Calculated properties

| formula | system | method | length of the In–O bond to the leaving group [Å] |
|---|---|---|---|
| the third intermediate in the aqueous cleavage of the In-O bond of InF2(H2O)-OIn(OH)2(H2O) (a cluster model of In2O3) by HF2⁻ | 3 further explicit waters, etchant at 1 mol/L, a path on which the metal first binds the new group; at this point: with the bond whole and a new group other than water on the metal | B3LYP-D4/C-PCM | 2.385 |